When V_O with added Se near the a-SiO2/a-InGaZnO4 interface (in the amorphous InGaZnO4, 0.8 Å away from interface 1) is calculated with HSE (remark: one site in one model; a metastable level; the glass itself may hold the carrier; this method missed its lab check), the (+2/+1) charge transition level above the VBM of amorphous InGaZnO4 is 2.19 eV and the (+1/0) charge transition level above the VBM of amorphous InGaZnO4 is 1.71 eV.

When V_O with added N near the a-Al2O3/a-InGaZnO4 interface (in the amorphous Al2O3, 1.2 Å away from interface 1) is calculated with TASK (remark: one site in one model; one charge is only metastable; the glass itself may hold the carrier; the passivant doesn't stay bonded at the defect; includes a wider rearrangement of the stack; an unsure charge correction; its depth differs with its charge; the same calculation in HSE06 missed its lab check), the (+5/+4) charge transition level above the VBM of amorphous InGaZnO4 is 0.05 eV and the (+4/+3) charge transition level above the VBM of amorphous InGaZnO4 is 0.10 eV.